Simulation summary

Q: What does PBE give for AlIn₃O₆ (Cm)?
A: The D_calc is 6.092 g/cm^3, the average nearest-neighbor distance ⟨dNN⟩ is 2.010 Å, the lattice constant a is 12.24 Å, the b lattice parameter is 3.253 Å, the unit-cell parameter c is 6.629 Å and the β (conventional cell) is 105.0 °.

Experiment gives undoped Cu2O (Pn-3m) a band gap of 2.17 eV.
Q: What does PBEsol give for Mg substituting for Cu in Cu2O (Pn-3m) (1 in 16)?
A: The calculated widest band gap in the vicinity of the Fermi level is 0.516 eV and the calculated energy gap between occupied and unoccupied states is 0.000 eV.

Q: What does HSE06+D3(BJ) give for Sn_Al in aluminum antimonide (AlSb) (P3m1) (1-in-18 replacement) (remark: doubtful)?
A: The net magnetic moment of the simulation cell (spin only) is 1 Bohr magnetons.

Q: What does LDA give for the (001) facet of Au₂Pd (I4/mmm) (slab thickness = 17.8 Å)?
A: The calculated band gap is 0.0 eV.

Measurements on CdF2 (Fm-3m) find an ionisation energy of 11.7 eV (photoemission threshold, UPS).
Task: estimate the LDA result for the (110) surface of fluorite CdF2 (Fm-3m) (15.2 Å film).
Answer: ionization potential (IP) 7.8 eV

Task: estimate the r2SCAN+rVV10 result for the (110) surface of Ta3Mo3N4 (P4mm) (8.5 Å film).
Answer: mean density of states in a window of roughly ±0.2 eV centred on EF 0.531 states/eV per atom

Task: estimate the PBE result for the (100) facet of AuCoGe₂ (Pmn2₁) (slab thickness = 7.3 Å).
Answer: E_surf 0.5 J m-2

Experiment gives PbTe (Fm-3m) an ionisation energy of 5 eV (sum of gap and electron affinity).
Q: What does LDA give for the (001) surface of rock-salt PbTe (Fm-3m) (19.7 Å film)?
A: The ionization potential (IP) is 5.0 eV.

Task: estimate the PBEsol result for the (10-10) surface of wurtzite SiGe (P63mc) (6.8 Å film, hydrogen-capped).
Answer: E_vac − E_CBM 3.6 eV

Q: What does r2SCAN+rVV10 give for O_N (site 2 of 4) in MoTaN₂ (P3m1) (1-in-16 replacement) (remark: doubtful: it includes the strain energy of another functional's geometry)?
A: The energy of substitution is -0.7 eV.

Task: estimate the r2SCAN+rVV10 result for a sheet of TaWSe4 (Cm) (2 layers).
Answer: mean density of states in a window of roughly ±0.2 eV centred on EF 0.510 states/eV per atom

Task: estimate the LDA result for a two-dimensional crystal of SnHfS₂Se₂ (Pm) (layer number N = 1) (remark: doubtful).
Answer: work function Φ 6.1 eV

Q: What does HSE06@PBE give for a two-dimensional crystal of HfSSe (P2/m) (3-layer)?
A: The calculated band gap is 1.4 eV.

Task: estimate the PET-OMAD-S+D3(BJ) (machine-learned potential) result for Ga₂TeSe (P3̄m1).
Answer: bulk modulus K 36 GPa

Task: estimate the PBEsol result for C_N in osbornite (titanium nitride) (1-in-16 replacement).
Answer: mean density of states in a window of roughly ±0.4 eV centred on EF 0.391 states/eV per atom

Q: What does LDA give for Cd₂MgCu₃P₄ (P4̄2m) (remark: doubtful: it includes the strain energy of another functional's geometry)?
A: The excess enthalpy over a mechanical mixture of P4̄3m Cu₃Cd₃P₄ and P4̄3m Cu₃Mg₃P₄ is 1.452 meV atom⁻¹.

Q: What does PET-OMAD-S (machine-learned potential) give for Pt₃Cu₂Ca (Cmmm)?
A: The isotropic shear modulus μ (Hill approximation) is 60.97 GPa, the Young's modulus (Voigt–Reuss–Hill average) is 160.5 GPa, the max. Γ phonon freq. (computed cell) is 260.9 cm⁻¹, the excess enthalpy over a mechanical mixture of P6/mmm CaCu₅ and P6/mmm CaPt₅ is -98.86 meV atom⁻¹, the VRH Poisson's ratio is 0.316 and the polycrystalline longitudinal elastic wave velocity vl is 4.218 km/s.

Task: estimate the PBE result for As_Ge (next to 1 Ge and 3 Sn) in SnSiGe₂ (P3m1) (doped with 25% arsenic and biaxially strained by +2% in the (0001) plane).
Answer: mean density of states in a window of roughly ±0.4 eV centred on EF 0.340 states/eV per atom

Q: What does PBE+D3(BJ) give for Bi₂IBr (C2/m) (remark: doubtful: the cell and its end members may not have kept one structure)?
A: The excess enthalpy over a mechanical mixture of C2/m BiI and C2/m BiBr is 2.747 meV atom⁻¹.

When Bi (phase not stated) is measured, the mean surface energy is 0.55 J/m² (523 K).
Task: estimate the PBE result for the (112̄0) facet of rhombohedral bismuth (R3̄m) (slab thickness = 11.5 Å).
Answer: E_surf 0.4 J m-2

Task: estimate the HSE06@PBE result for the (112̄0) facet of AlGa₂PAs₂ (P3m1) (slab thickness = 5.9 Å).
Answer: calculated band gap 0.9 eV

Task: estimate the vdW-DF-cx result for ReMo₂ (Fmmm) (remark: without LO-TO splitting).
Answer: ω_max(Γ) 244 cm⁻¹

Task: estimate the PBE result for Ti5Pd3Si8 (Pm).
Answer: calculated energy gap between occupied and unoccupied states 0.000 eV

Q: What does PBEsol give for the (11-20) surface of SnGe (P3m1) (8.6 Å film, hydrogen-capped)?
A: The calculated band gap is 0.5 eV.